Relaxed structures from a DFT study of a free-standing 0.47 nm diameter [100] nanowire of Ru2Al3 (I4/mmm); 4 atoms per repeat

They can include metastable forms, forms that only their symmetry keeps from distorting, and reference structures, such as a clean host or a free molecule. Many lattices were held, and may come from another functional.

A wire (2 Al and 2 Ru atoms), relaxed in PBEsol:
4
Lattice="3.076 0 0 0 14.1 0 0 -7.05 12.211" pbc="T F F"
Al 0.023 3.47 4.723
Ru 1.565 4.847 6.053
Ru 1.562 2.203 6.159
Al 0.028 3.58 7.487

A wire (2 Al and 2 Ru atoms, spin-polarized), relaxed in r2SCAN:
4
Lattice="3.076 0 0 0 14.1 0 0 -7.05 12.211" pbc="T F F"
Al 0.001 3.525 4.675
Ru 1.538 2.247 6.105
Ru 1.538 4.803 6.105
Al 3.075 3.525 7.536
